bare CoSi2(111), ending in a Si-Co-Si trilayer, C atom (in C6H18N3Si; bonded to 3 H and N; one of 6 alike) of reacted SiH(NMe2)3 (split into C6H18N3Si (on Co and Si) and H (on Co)), coverage 0.91 per nm²; PBEsol ΔSCF on r2SCAN+rVV10 geometries (remark: its lab check passed, but had no case like this; other products may be lower); C 1s XPS peak position on a Fermi-referenced binding-energy scale calibrated with one measured line: 285.89 eV
isolated neutral H–Fe atom pair, unrestricted formalism, lowest electronic state obtained; scalar-relativistic r2SCAN; net unpaired electron count at an internuclear distance of 0.6 Å: 3; net unpaired electron count at an internuclear distance of 0.7 Å: 3; net unpaired electron count at an internuclear distance of 0.8 Å: 3; net unpaired electron count at an internuclear distance of 0.9 Å: 3; net unpaired electron count at an internuclear distance of 1 Å: 3; net unpaired electron count at an internuclear distance of 1.1 Å: 3
isolated neutral Ni–Kr atom pair, interaction energy as a fraction of the bare internuclear repulsion, lowest state identified; scalar-relativistic r2SCAN (remark: not checked against measurements); screening function χ at an internuclear separation of 0.6 Å: 0.0373; screening function χ at an internuclear separation of 0.7 Å: 0.0255; screening function χ at an internuclear separation of 0.8 Å: 0.0165; screening function χ at an internuclear separation of 0.9 Å: 0.0107; screening function χ at an internuclear separation of 1 Å: 0.00718; screening function χ at an internuclear separation of 1.1 Å: 0.00489
orthorhombic GaPd₂ [No. 62], DFT-r2SCAN optimised structure, b0 < a0 < c0; LAK + Boltzmann transport with a constant mean free path (remark: the same calculation in r2SCAN missed its lab check); effective carrier density derived from the magnitude of the averaged Hall coefficient at 295 K: 10.1 ×10²² cm⁻³; carrier Hall mobility normalised to a mean free path of 1 nm at 295 K: 0.487 cm²/(V s)
Ru interstitial in a-In₂O₃, +4 charge state, Fermi level at the middle of the gap, averaged over supercells using the most stable site in each; HSE06 on r2SCAN geometries (remark: not checked against measurements; a learned potential made the glass; charge or spin leaves the guest in some cells; an electronic state is unsure); solution energy referenced to the isolated Ru atom: -8.36 eV
first transition state in the aqueous cleavage of the Si-Cl bond of Si(SiH3)3-Cl (a cluster model of silicon after a halogen's etch) by water (helped by HF), 3 further explicit waters, etchant at 1 mol/L, associative path; at this point: Si-O forms; B3LYP-D4/C-PCM (remark: the vibrations don't confirm a saddle); distance between the central Si and the leaving Cl: 2.229 Å; imaginary frequency magnitude: 24 cm⁻¹; internuclear distance of the nascent Si–O bond: 2.497 Å; ∠(forming bond, bond to LG): 178 deg
Cl adsorbed on clean Cu(110), coverage 11.2 nm⁻², reaction 1/2 Cl2(g) → Cl(surface), 0.72 nm² surface cell; rev-vdW-DF2//r2SCAN+rVV10 (remark: r2SCAN+rVV10 missed its lab check; a rebuilt layer, which a real surface needn't reach); mean differential reaction energy over the range from zero to this coverage: -1.68 eV; mean ΔE_rxn from 8.4 nm⁻² up to this coverage: -0.79 eV
clean tungsten (110) surface, HfI4 adsorbed on a full inhibitor layer of trimethoxy(propyl)silane (bound by Si(nPr)(OMe)3 → SiC5H13O2* + CH2O* + ½ H2; 2.0 per nm²), less one molecule per cell,, 1.48 nm² supercell; optB88-vdW//r2SCAN+rVV10 (remark: not checked against measurements; its electronic state is in doubt; the reference layer relaxed to a lower form); adsorption energy of the intact molecule, negative when bound: -3.97 eV
free-standing (100) slab of tetragonal (P42/nmc) ZrO₂ with 8 cation layers, top and bottom surfaces each with 4 H₂O added per 37 Å², Miller indices of the 3.6 × 3.6 × 5.2 Å cell; r2SCAN+rVV10 (remark: not checked against measurements); average cation Bader charge in cation layer 1 from the surface (averaged over both surfaces): 2.68 e; average cation Bader charge in cation layer 2 from the surface (averaged over both surfaces): 2.70 e; average cation Bader charge in cation layer 3 from the surface (averaged over both surfaces): 2.69 e; average cation Bader charge in cation layer 4 from the surface (averaged over both surfaces): 2.69 e
isolated Mo adatom on the bare TiN(100) surface, without surface reaction; GGA-PBEsol (remark: the same calculation in r2SCAN+rVV10 missed its lab check); energy released on adsorbing a free atom from vacuum (positive if exothermic): 2.89 eV
underdense amorphous InGaZnO₄ of density 5.24 g/cm³, O atom (bonded to 2 Ga and 1 Zn; 3.61 Å from the defect) at an O vacancy (charge +2; the missing O was bonded to 1 In, 2 Ga and 1 Zn; nearest metals Ga at 1.9 Å, Ga at 2.0 Å, Zn at 2.1 Å, In at 2.5 Å and Zn at 3.7 Å); HSE06 on r2SCAN geometries (remark: such values missed their lab check; a learned potential made the glass; includes a lasting rearrangement of the glass); ¹⁷O quadrupole coupling C_Q (eQV_zz/h): 4.17 MHz
pristine RuAl (110) facet, Cl atom (bonded to Mo, and to 2 Ru of the surface; one of 2 alike) of intact adsorbed MoOCl4, coverage = 1.00/nm2; r2SCAN on r2SCAN+rVV10 geometries (remark: at best metastable, as a reacted form is lower); Cl Bader charge (ground state): -0.50 e; Bader charge on core-ionised Cl, counting the hole's positive charge: -0.04 e; adsorbate Bader electron gain in the core-hole state (overstates charge transfer): 0.69; spread of initial-state Cl 2p3/2 binding-energy shifts over like sites (maximum minus minimum): 0.19 eV
O vacancy near the interface of SiO₂ on the polar faces of 4H-SiC, 4.0 Å into a-SiO₂ from interface 1, SiO₂/4H-SiC(0001) (Si face), 2 Si neighbors; HSE (remark: one site in one model); net spin moment, q = 0: 0.00 μ_B; minimum silicon–silicon separation across the vacancy in the 0 charge state: 2.50 Å
Si DB (Si_3 back-bonded) near SiO₂/Si₀.₇₅Ge₀.₂₅(001), with Si₀.₇₅Ge₀.₂₅ strained to Si, 0.8 Å into the Si0.75Ge0.25 from interface 2, total charge 0, reaction: Si• + H2 → Si-H + H; HSE (remark: one path at one site in one model; the released atom ends up bonded, not free; an end point may not be fully relaxed; the path dips below its end; this method missed its lab check); EFS − E(DB⁰) − E(H₂, gas): 0.53 eV
adsorbate-free Mo(110), O atom (bonded to N, and to Mo of the surface) of intact adsorbed N2O, coverage = 0.89/nm2; r2SCAN ΔSCF on r2SCAN+rVV10 geometries (remark: not checked against measurements; at best metastable, as a reacted form is lower); ΔBE(O 1s) vs. O bonded to N in N₂O(g) (adsorbate-free surface work function Φ added): -6.53 eV; O 1s initial-state shift vs. N-bound O in N₂O(g), adsorbate-free surface work function added: -1.21 eV; final-state relaxation contribution to the O 1s chemical shift from oxygen bonded to nitrogen in the free N₂O molecule, vacuum-referenced by adding the adsorbate-free surface's work function: -5.32 eV
Ti(N(CH3)2)Cl2 adsorbed on Si-terminated C54-TiSi2(111); optB88-vdW//rev-vdW-DF2 (remark: the same calculation in rev-vdW-DF2 missed its lab check); formation energy relative to Ti(s), CH₄(g), NH₃(g), HCl(g) and H₂(g): -2.97 eV